Simulation summary

1. HF/trifluoroacetic acid at 190 °C and 3000 Pa: PBE-D3 (remark: the pressure is the additive's, beside 1,000 Pa of HF) transition state energy ETS with the helper molecule on nitride -0.64 eV, nitride etch rate via the additive pathway normalized to the total nitride etch rate 0.97, transition-state energy ETS for the additive-assisted reaction on oxide 0.03 eV, base-10 logarithm of the selectivity for nitride 5.49